Simulation summary

Tl2Bi2US6 (C2/m); r2SCAN+rVV10; mn* at 14° to the bc-plane normal 5.0 m_0; electron m* at 14° relative to the c axis 7.5 m_0; electron effective mass me* along the b direction 8.0 m_0
Co2NbS3 (P21/m); r2SCAN+rVV10; Co–S nearest-neighbor distance 2.27 Å; Nb–S nearest-neighbor distance 2.38 Å